Computed values

Sc2Ti2Ni7Pd5 (space group No. 121), (001) in-plane biaxial strain of +3% | r2SCAN meta-GGA | length of lattice vector a 5.475 Å | unit-cell parameter c 14.62 Å | theoretical density 8.550 g/cm³ | ⟨dNN⟩ 2.622 Å | shortest center-to-vertex distance in the Ni coordination polyhedron 2.595 Å | maximum first-shell bond length around nickel 2.790 Å
HfTiCr4 (space group No. 51), -4.5% uniaxial deformation along [100], cell otherwise fixed | r2SCAN meta-GGA | DOS within ~0.4 eV of EF 0.612 states/eV per atom | strain-induced change in total energy 28.83 meV atom⁻¹ | uniaxial stress (tension positive) -15.06 GPa